DFT results

rhombohedral Zn3InAlS6 (R3m)
functional: HSE06+D3(BJ)
calculated E_g (direct): 0.857 eV

cubic CsKGeCl6 (F-43m)
functional: HSE06
calculated E_g (direct): 3.618 eV

rhombohedral K4CdAs2 (R-3m), at 2 GPa
functional: LAK
calculated E_g (direct): 1.295 eV

tetragonal CaNbNO2 (P4mm)
functional: HSE06
calculated E_g (direct): 3.350 eV

trigonal Cs2PdF6 (P-3m1), at 10 GPa
functional: r2SCANh
calculated E_g (direct): 3.903 eV

trigonal Zn2Hg4Se5Te (P3m1)
functional: HISS
calculated E_g (direct): 0.179 eV

monoclinic SnGe3O4 (Pm)
functional: GW (G0W0 from PBEsol)
calculated E_g (direct): 2.297 eV

orthorhombic CsRbLi4AsP (Pmm2)
functional: HSE06
calculated E_g (direct): 1.344 eV